crystal, symmetry, case, theory, remark, result, observed
(11-20)-oriented SnGe3 surface, R3m, 8.3 Å layer with hydrogen surface passivation, GGA-PBEsol, -, CBM depth below vacuum 3.7 eV, -
WC-type niobium nitride, P-6m2, "neutral Nb vacancy, -0.8% biaxial strain in the (0001) plane, 36-atom supercell", GGA-PBE, -, DOS within ~0.4 eV of E_F 0.214 states/eV per atom, -
manganese(II) sulfide (MnS), -, "(001) slab, ca. 12 Å thick, outermost manganese exchanged for nickel", GGA-PBEsol, -, DOS within ~0.2 eV of E_F 0.602 states/eV per atom; spin polarization near E_F 34.21 %; largest atomic spin magnetic moment 3.830 μB, -
RuCoSi4, C2/m, "(110) surface, 7.1 Å film", GGA-PBE, doubtful: it includes the strain energy of another functional's geometry, surface energy γ 1.7 J/m², -
Ga2In2SSe3, P3m1, "Ge atom occupying a Ga lattice site (next to 1 In and 3 Se), (0001) biaxial strain ε_∥ = +1% (ordered-cell indexing), 1 of 8 sublattice sites", PBE+D3(BJ), "doubtful: the moment doesn't fit the electron count, so bands are partly filled on this k-mesh", net magnetic moment of the simulation cell (spin only) 0.556 μB; largest atomic spin magnetic moment 0.080 μB, -
(11-20)-oriented AlGaInAs3 surface, P3m1, 8.2 Å thick film, HSEsol, -, calculated bandgap energy 1.7 eV, -
alpha-SnO, P4/nmm, -, rev-vdW-DF2, -, DOS within ~0.4 eV of E_F 0.036 states/eV per atom, -
Ti3CN2, C2/m, "(100) surface, 9.0 Å film", r²SCAN, -, surface energy γ 3.5 J/m², -
Pb4S3Se, P4/mmm, "N substituting for S (site 1 of 2), 1 in 12", MACE-MPA-0 (machine-learned potential), -, energy of substitution 2.9 eV, -
Li5NaS6, Amm2, -, PET-OMat-S (machine-learned potential), -, maximum zone-centre vibrational frequency of the computational cell 453.6 cm-1, -
Al2Ga4N5P, P3m1, -, r²SCAN+SOC, -, DOS within ~0.4 eV of E_F 0.039 states/eV per atom, -
GeSi2N4, Pm, -, r²SCAN+D3(BJ)-ATM, -, average ε_∞ 4.259, -
BiSb3Se6, Cm, "nanosheet, 2L", rev-vdW-DF2, -, calculated minimum direct energy gap 0.377 eV, -
WNbSe4, C2/m, "nanosheet, 2L", PBE+D3(BJ), -, cleavage energy E_cl 0.6 J/m², -
karrooite (magnesium dititanate), Cmcm, "(001) surface, 10.1 Å thick film", rigid-ion Morse (force field), -, surface energy γ 1.4 J/m², -
GeSi2, C2/m, "neutral H interstitial, 36-atom cell, Ge-rich", r²SCAN, doubtful: it includes the strain energy of another functional's geometry, formation energy 1.5 eV, -
ScCu3In2O6, C2/m, "(010) surface, 4.9 Å film", r²SCAN+D3(BJ)-ATM, -, surface energy γ 1.3 J/m², -
Ru2NiSi6, Immm, "(100) surface, 7.7 Å film", GGA-PBE, -, mean nearest-neighbour (NN) spacing 2.342 Å; height difference between the highest and lowest nuclei in the film 5.887 Å; smallest interatomic separation 2.258 Å, -
MoWS3Te, P3m1, "P atom occupying a S lattice site (site 5 of 6), 1 of 18 replaced", PET-MAD-S 1.6+D3(BJ) (machine-learned potential), -, energy of substitution 1.5 eV, -
(010)-oriented Ti2SiGe surface, C2/m, 5.5 Å thick film, MACE-MPA-0 (machine-learned potential), doubtful, surface energy γ 1.7 J/m², -
(11-20)-oriented AlGa4As5 surface, Cm, 8.1 Å thick film, MS2, -, calculated bandgap energy 1.2 eV, "Al0.2Ga0.8As (alloy, F-43m): band gap 1.7 eV (film, host layers of quantum well solar cell)"
SnSi3SSe7, P1, -, r²SCAN, -, effective mass of electrons 1.27 m_0, -
(11-20)-oriented Ga2AsSb surface, P3m1, 6.3 Å thick film, GGA-PBE, -, calculated bandgap energy 0.5 eV, "bulk GaAs0.5Sb0.5 (alloy, F-43m): band gap 0.81 eV"
PbTiSrBaO6, Cm, -, revPBE, -, BaSrPb2O6–BaSrTi2O6 mixing energy (Imm2 endmembers as reference) 31.71 meV/atom, -
SnGeSe2, -, nanosheet, DFT-LDA, doubtful, VBM depth below vacuum 4.6 eV, -
SnGe2SiO8, P2, "neutral O vacancy (next to 2 Ge and 1 Sn), 24-atom cell", r²SCAN, -, average nearest-neighbor outward relaxation at the defect site -0.052 Å; maximum host-atom displacement 0.169 Å, -
barium diselenide (BaSe2), C2/c, "(010) surface, 9.6 Å thick film", HSE06@PBE, -, VBM depth below vacuum 4.9 eV, -
Sn3GeO8, Immm, "Sb atom occupying a Sn lattice site (site 2 of 2), 1 of 6 replaced", GGA-PBEsol, -, energy of substitution 1.3 eV, -
Zn4Hg2Cd2P4BrCl3, Fmm2, -, PET-OMAD-S (machine-learned potential), -, average volume per atom 25 Å^3/atom, -
Ni4Pd, C2/m, -, DFT-LDA, -, calculated bandgap energy 0.0 eV, -
Ga2Al2N3As, P3m1, "neutral As vacancy, 32-atom cell", GGA-PBE, -, DOS within ~0.4 eV of E_F 0.143 states/eV per atom, -
Ni2B, I4/mcm, "(101) surface, 8.0 Å film", GGA-PBE, -, electron work function 4.8 eV, -